Computed values

Ga<sub>3</sub>PAsSb(010) surface in Cm, slab thickness = 6.2 Å / PBEsol (remark: doubtful: it includes the strain energy of another functional's geometry) / γ<sub>surf</sub>: 0.67 J/m²
L10 MnGa in P4/mmm, (110) surface, 7.6 Å film / PBE (remark: doubtful: it includes the strain energy of another functional's geometry) / γ<sub>surf</sub>: 1.39 J/m²